Computed values

r²SCAN run on Y2ThIr (space group Pnma) (remark: the magnetic order is undecided) finished: magnetic moment = 0.12 μB/atom